Simulation summary

compound	space group	method	result
Ag9AlS6	P1, No. 1	r2SCAN	mean Bader charge (Ag) 0.38 e; mean Bader charge (Al) 2.34 e; mean Bader charge (S) -0.97 e
LaMgCuAu	F-43m	r2SCAN	mean Bader charge (La) 1.42 e; mean Bader charge (Mg) 1.43 e; mean Bader charge (Cu) -1.05 e; mean Bader charge (Au) -1.80 e
Ba2RuO5(OH)	Cm, No. 8	r2SCAN	mean Bader charge (Ba) 1.64 e; mean Bader charge (Ru) 2.33 e; mean Bader charge (O) -1.03 e; mean Bader charge (H) 0.57 e
Sr2BiSbS5	Cmc21, No. 36	r2SCAN+rVV10	mean Bader charge (Sr) 1.56 e; mean Bader charge (Bi) 1.33 e; mean Bader charge (Sb) 1.18 e; mean Bader charge (S) -1.13 e
rhombohedral Cr2Se3	-	r2SCAN	mean Bader charge (Cr) 1.25 e; mean Bader charge (Se) -0.84 e
Sn2GeSe3	Immm	r2SCAN+rVV10	mean Bader charge (Sn) 0.92 e; mean Bader charge (Ge) 0.70 e; mean Bader charge (Se) -0.85 e
Y2Au3GaAl4	P-4m2, No. 115	r2SCAN	mean Bader charge (Y) 1.74 e; mean Bader charge (Au) -2.95 e; mean Bader charge (Ga) -1.02 e; mean Bader charge (Al) 1.60 e
Sr6N3HI2	P-3m1, No. 164	r2SCAN+rVV10	mean Bader charge (Sr) 1.41 e; mean Bader charge (N) -2.00 e; mean Bader charge (H) -0.80 e; mean Bader charge (I) -0.81 e
Ti2Pd9Au	P4/mmm	r2SCAN	mean Bader charge (Ti) 1.60 e; mean Bader charge (Pd) -0.33 e; mean Bader charge (Au) -0.23 e
Sr3Cu2Zn4	C2/m, No. 12	r2SCAN	mean Bader charge (Sr) 1.31 e; mean Bader charge (Cu) -0.75 e; mean Bader charge (Zn) -0.61 e
Ca2Pt6SiB	R-3m	r2SCAN	mean Bader charge (Ca) 1.46 e; mean Bader charge (Pt) -0.72 e; mean Bader charge (Si) 1.10 e; mean Bader charge (B) 0.28 e
NaInTeSe	Cc, No. 9	r2SCAN+rVV10	mean Bader charge (Na) 0.86 e; mean Bader charge (In) 1.01 e; mean Bader charge (Te) -0.86 e; mean Bader charge (Se) -1.00 e
CaPt2Sn2	P21/m	r2SCAN	mean Bader charge (Ca) 1.48 e; mean Bader charge (Pt) -1.30 e; mean Bader charge (Sn) 0.56 e
Pd5AgZn4	P4/mmm, No. 123	r2SCAN	mean Bader charge (Pd) -0.40 e; mean Bader charge (Ag) 0.09 e; mean Bader charge (Zn) 0.48 e
NiInZrS3	P-1, No. 2	r2SCAN	mean Bader charge (Ni) 0.44 e; mean Bader charge (In) 0.78 e; mean Bader charge (Zr) 2.07 e; mean Bader charge (S) -1.10 e
La2WO6	P212121, No. 19	r2SCAN	mean Bader charge (La) 2.22 e; mean Bader charge (W) 3.10 e; mean Bader charge (O) -1.26 e
Sc12Cu5Bi	Immm	r2SCAN	mean Bader charge (Sc) 1.10 e; mean Bader charge (Cu) -2.22 e; mean Bader charge (Bi) -2.13 e
V2FeRu	P4/mmm	r2SCAN	mean Bader charge (V) 0.94 e; mean Bader charge (Fe) -0.69 e; mean Bader charge (Ru) -1.20 e
Sr2LaBiO6	R-3, No. 148	r2SCAN	mean Bader charge (Sr) 1.62 e; mean Bader charge (La) 2.12 e; mean Bader charge (Bi) 2.58 e; mean Bader charge (O) -1.32 e
Zr8Co2RhCu	C222, No. 21	r2SCAN	mean Bader charge (Zr) 0.83 e; mean Bader charge (Co) -1.60 e; mean Bader charge (Rh) -1.99 e; mean Bader charge (Cu) -1.48 e
NbNi2B2	I4/mmm, No. 139	r2SCAN	mean Bader charge (Nb) 1.58 e; mean Bader charge (Ni) -0.15 e; mean Bader charge (B) -0.63 e
MgAu8Al2	C2/m, No. 12	r2SCAN	mean Bader charge (Mg) 1.65 e; mean Bader charge (Au) -0.69 e; mean Bader charge (Al) 1.93 e
K2LiCdCl5	Cmc21	r2SCAN+rVV10	mean Bader charge (K) 0.86 e; mean Bader charge (Li) 0.90 e; mean Bader charge (Cd) 1.21 e; mean Bader charge (Cl) -0.77 e
Ag2Ga13	R-3m	r2SCAN	mean Bader charge (Ag) -0.08 e; mean Bader charge (Ga) 0.01 e